First-principles data

crystal; space group; case; theory; remark; result
N DB with two Si back bonds and one Ga back bond near the Si3N4/GaN interfaces on the polar faces; -; 1.1 Å into the amorphous Si3N4 from interface 1, the Ga face, (0001), of GaN against Si3N4, total charge +1, reaction: N-H + H on an anion → bare N + H2; r2SCAN; "one path at one site in one model; only H's modes are counted; not checked against measurements"; "ΔZPE of the forward barrier for H -0.183 eV; ZPE correction to E_a,fwd with D in place of H -0.130 eV; ZPE(transition state) − ZPE(final state) for hydrogen -0.039 eV; zero-point energy correction to the reverse barrier for deuterium -0.028 eV; ZPE(final state) − ZPE(initial state), H isotope -0.144 eV; ZPE correction to the reaction energy (D) -0.102 eV"
otherwise hydrogen-terminated Si(110) surface; -; reaction Si2H6(g) → SiH3* + SiH3* (dissociative adsorption) at two bonded surface atoms (bare Si and bare Si), 1.25 nm² cell; r²SCAN+rVV10; this method missed its lab check on barriers; "energy barrier measured from the adsorbed state 0.36 eV; TS energy vs. separated reactants -0.11 eV; ΔE‡_rev 2.45 eV; overall activation energy, largest rise from any state to a later one 0.36 eV"
HfCuSi2; P4/nmm; r2SCAN structure; PBEsol; -; mean Fermi velocity v_F 5.88 ×10⁵ m/s
Mo(NMe2)4 adsorbed on W(110), with half a layer of O in threefold hollows (2×1); -; coverage 0.88 per nm², intact; vdW-DF2; not checked against measurements; adsorption energy (negative if bound) -1.39 eV
low-density amorphous structure of InGaZnO4 at 5.53 grams per cubic centimetre; -; "O atom (bonded to 3 In and 1 Zn; 3.67 Å from the defect) at interstitial H (charge -1; as H on metal; nearest metals Zn at 1.7 Å, In at 1.9 Å, Zn at 2.9 Å, In at 2.9 Å and In at 3.4 Å)"; r2SCAN; "not checked against measurements; a learned potential made the glass; usually not the lowest form at this charge; without the cell's charged background, about 0.2 eV higher per unit of positive charge; with the core hole its sign may differ"; "initial-state O 1s binding energy relative to the average for oxygen in the defect-free film -0.02 eV; O 1s binding energy shift in the initial-state approximation, relative to the same atom without the defect -0.27 eV"
gaseous MoO2(OiPr); -; name: isopropoxodioxomolybdenum; ωB97M-V//ωB97X-D3(BJ); -; "Mo 4d character of the excess-electron orbital in the relaxed anion 62 %; Mo 5s character of the excess-electron orbital in the relaxed anion 26 %; O 2p character of the excess-electron orbital in the relaxed anion 10 %; RMS radius of the excess-electron orbital in the relaxed anion 1.6 Å"
a 4-atom Cu cluster on α-cristobalite SiO2(101) with 4.9 single silanols per nm²; -; lowest form found, unreacted with the surface; r²SCAN+rVV10; "this method missed its lab check; the flat form isn't level"; "cluster binding energy per atom vs. separated adatoms on the surface (positive = bound) 1.43 eV; excess energy per atom relative to the bulk metal 2.02 eV; mean adsorption energy per atom relative to free atoms (positive = exothermic) 2.11 eV; binding energy relative to separate adsorbed clusters of 2 and 2 atoms (positive if bound) 1.15 eV"
amorphous TiO2 surface bearing 4.1 OH groups per nm²; -; "reaction O-[C6H11]* + MoCl5 → O-MoCl4* + [C6H11]Cl at a full inhibitor layer of 3-hexyne (bound by hexyne + H* → C6H11*; 2.7 per nm²), less one molecule per cell,, 1.46 nm² cell"; r²SCAN+rVV10; "an unconfirmed saddle; one patch of a glass that a learned potential made"; "partial charge of the reacting O atom at the transition state from Bader analysis -1.00 e; partial charge of the reacting C atom at the transition state from Bader analysis 0.18 e; partial charge of the reacting Mo atom at the transition state from Bader analysis 2.08 e; partial charge of the reacting Cl atom at the transition state from Bader analysis -0.14 e"
TaN/RuAl(110) interface with a thin melt-quenched TaN layer on CsCl-type RuAl; -; layer of 44 atoms per nm², mean of 2 samples, 101 Å² surface cell; r²SCAN + Boltzmann transport; "this method missed its lab check on pure metals; a learned potential made the layer"; "diffuse scattering fraction 1 - p (0 for specular scattering) 0.651; thickness-normalized surface resistivity contribution, Δρ·t per surface, thick film, current-direction average 7.11 μΩ cm nm; (ρ − ρ_bulk)·d per surface of a thick film, current parallel to [001] 3.19 μΩ cm nm; (ρ − ρ_bulk)·d per surface of a thick film, current parallel to [1-10] 11.02 μΩ cm nm"
gas-phase dissociation ZnEt(OSiMe3)⁻ → ZnEt + OSiMe3⁻; -; -; ωB97M-V//ωB97X-D3(BJ); "not checked against measurements; the ion is at best metastable"; fragmentation energy at 0 K 1.63 eV
cleavage of chlorine from surface-bound SiHCl3, with SiHCl2 and Cl both staying adsorbed, on tetragonal MoSi2(112) terminated by silicon; -; -; optB88-vdW//rev-vdW-DF2; not checked against measurements; reaction energy with each species adsorbed separately -1.29 eV
amorphous oxide with a metal composition of In:Ga:Zn = 2:3:1; -; "O atom (bonded to 2 In and 2 Zn; 2.55 Å from the defect) at interstitial H (charge -1; as H on metal; nearest metals In at 1.8 Å, Ga at 1.8 Å, Zn at 2.8 Å, Ga at 3.0 Å and In at 3.1 Å)"; r2SCAN; "such values missed their lab check; a learned potential made the glass; usually not the lowest form at this charge"; "C_Q (e²qQ/h) of ¹⁷O 1.23 MHz; asymmetry parameter η of the electric field gradient tensor 0.58"